DFT results

Q: What does DFT-PBEsol give for the (100) surface plane of Pt-Cu-Ga compound Pt5Cu2Ga in Pbam, no. 55 (13.4 Å film)?
A: The surface formation energy is 2.11 J m-2.

Q: What does DFT (r2SCAN) give for the (010) surface of RbCdGeAs2 in P-1 (15.6 Å film)?
A: The surface formation energy is 0.31 J m-2.

Q: What does hybrid DFT (HSE06) give for the (100) surface plane of Ba-Sr-Ca compound BaSr8Ca4 in I4/m, no. 87 (14.8 Å film) (remark: doubtful: it includes the strain energy of another functional's geometry)?
A: The surface formation energy is 0.42 J m-2.

Task: estimate the hybrid DFT (HSE06) result for the (10-11) surface plane of Mg-Au-In compound Mg4Au2In in R-3m, no. 166 (7.9 Å film) (remark: doubtful: it includes the strain energy of another functional's geometry).
Answer: surface formation energy 0.79 J m-2

Q: What does PET-OMat-S (machine-learned potential) give for the (11-20) surface plane of zirconium ruthenium aluminum carbide Zr4RuAlC2 in P-6m2, no. 187 (8.1 Å film)?
A: The surface formation energy is 1.68 J m-2.

Q: What does DFT-PBEsol give for an AlB2-type B2Cr(11-20) slab in P6/mmm, no. 191 (7.4 Å film)?
A: The surface formation energy is 2.82 J m-2.

Task: estimate the DFT-PBEsol result for the (100) surface plane of magnesium hafnium titanium nitride Mg3Hf2TiN6 in C2/m, no. 12 (6.6 Å film).
Answer: surface formation energy 1.23 J m-2

Q: What does DFT-PBEsol give for an AsBaO6V(11-20) slab in P312, no. 149 (10.0 Å film)?
A: The surface formation energy is 0.33 J m-2.

Q: What does SCAN give for a B2NP(110) slab in Pmc21, no. 26 (7.5 Å film) (remark: doubtful: it includes the strain energy of another functional's geometry)?
A: The surface formation energy is 0.51 J m-2.

Q: What does DFT-PBEsol give for the (110) surface of Nb2MoZn in P4/mmm (11.5 Å film)?
A: The surface formation energy is 2.39 J m-2.

Q: What does MACE-MPA-0 (machine-learned potential) give for the (111) surface plane of Pd-In compound PdIn2 in Fm-3m, no. 225 (7.3 Å film)?
A: The surface formation energy is 0.61 J m-2.

Task: estimate the DFT (r2SCAN) result for the (100) surface plane of palladium titanium germanide PdTi2Ge2 in P4/mbm, no. 127 (12.8 Å film).
Answer: surface formation energy 1.81 J m-2